Computed values

[r2SCAN meta-GGA] Ti4SiN3 in R-3m: crystallographic density Dx = 5.00 g cm⁻³, signed distance to the hull of all other phases (positive above) = 33 meV atom⁻¹, cohesive energy = 6.34 eV atom⁻¹, density of states at the Fermi level = 0.38 per eV per atom
[r2SCAN+U] SrMn(CO3)2 in R32 (remark: without LO-TO splitting): highest-frequency Γ mode without LO–TO splitting = 1438 cm-1
[r2SCAN meta-GGA] Ac2Ge2O7 in P212121: theoretical energy gap = 4.38 eV
[HSE06 hybrid DFT] PbZrO3 in P21/c: theoretical direct band gap = 4.20 eV, crystallographic density Dx = 7.03 g cm⁻³, signed distance to the hull of all other phases (positive above) = 61 meV atom⁻¹; vs experiment: PbZrO3 (Pbam): density = 8.3 g/cm³
[r2SCAN, at 300 K with vibrations] Sr6Mg23Bi in Fm-3m: phonon-corrected volume V at 300 K from the r2SCAN meta-GGA = 28.96 Å^3/atom
[r2SCAN+rVV10] Sr3Hf2S7 in Cmc21, no spin: crystallographic density Dx = 4.76 g cm⁻³, cohesive energy = 5.54 eV atom⁻¹
[r2SCAN's bands fitted to HSE06's (with spin-orbit coupling)] WTe2 in P63/mmc, temperature: 600, bands: hse06, carriers: holes, doping: 19: band gap used in the calculation (HSE06 with spin-orbit coupling) = 0.82 eV
[r2SCAN, of the electrons alone, at long wavelengths] BaTeO3 in R3m: birefringence = 0.115, refractive index = 2.112
[r2SCAN+U] Fe8O9 in P-1: enthalpy of formation = -1.48 eV atom⁻¹
[r2SCAN+U] AlIr5V6O24 in C2/m: incompressibility = 113 GPa
[r2SCAN meta-GGA] La2AcTaNb2O12 in Cmc21: magnetic moment = 0.00 μB/atom
[r2SCAN meta-GGA] ReB2-type RuB2 in P63/mmc, spin-orbit: if heavy: logarithmically averaged phonon energy ħω_log = 30.0 meV, r2SCAN London penetration depth λL in the clean limit, including any SOC correction = 67 nm, ξ_clean (r²SCAN, incl. spin-orbit coupling correction, if any) = 69 nm, r2SCAN pairing gap variation over the Fermi surface, with spin-orbit correction if any = 84 %, r2SCAN λ⟨ω²⟩ with spin-orbit correction where applied = 988 meV²
[r2SCAN+rVV10] RuAsSe in Pc: magnetic moment = 0.00 μB/atom
[r2SCAN+rVV10] InGeSiP in Pmn21: signed distance to the hull of all other phases (positive above) = 32 meV atom⁻¹, cohesive energy = 3.91 eV atom⁻¹
[r2SCAN+rVV10] CsNdS2 in P63/mmc: κL along a at 300 K (BTE, r2SCAN) = 4.05 W/(m·K), b-axis lattice thermal conductivity at 300 K from the Boltzmann transport equation with r2SCAN = 4.05 W/(m·K), κL along c at 300 K (r2SCAN-BTE) = 2.26 W/(m·K), phonon mean free path at 50% cumulative lattice thermal conductivity at 300 K (BTE, r2SCAN) = 22.7 nm, isotopically pure average lattice thermal conductivity at 300 K (r2SCAN, BTE) = 3.49 W/(m·K), relative weight of four-phonon processes in the scattering of heat-conducting phonons at 300 K (r2SCAN Boltzmann transport) = 9.0 %
[r2SCAN, from the Fermi surface] Bi2InO6 in P42/mnm: ⟨ωp⟩ = 2.59 eV
[r2SCAN+rVV10] RuSbAs in Pmn21: incompressibility = 147 GPa
[r2SCAN meta-GGA] OsGaAl in P3112, (2-1-11) surface plane: γ_surf = 1.99 J/m2
[r2SCAN's bands fitted to HSE06's (with spin-orbit coupling)] Ba3GeO in Pm-3m, temperature: 300, bands: hse06, doping: 20: HSE06+SOC band gap of the bands used (negative for band overlap) = -0.06 eV
[r2SCAN meta-GGA] β-V2N: incompressibility = 287 GPa
[r2SCAN meta-GGA] LiCu in P-6m2: volume = 12.4 Å^3/atom
[DD-RSH-CAM with spin-orbit coupling] MgGa2SiAs4 in I-42m: theoretical DD-RSH-CAM minimum direct gap minus fundamental gap = 0.00 eV
[r2SCAN meta-GGA] La2MgO4 in Cmce: ε(0) = 34.9
[Boltzmann equation in r2SCAN+rVV10] DySi3O in P-3m1, temperature: 300: isotropic average of the lattice thermal conductivity tensor at 300 K (Boltzmann transport, r2SCAN meta-GGA) = 16.60 W/(m·K), mean phonon Γ/ω (r2SCAN+vdW, 300 K) = 0.8 %, coherence fraction κC/(κP + κC) at 300 K from r2SCAN BTE calculations = 2.40 %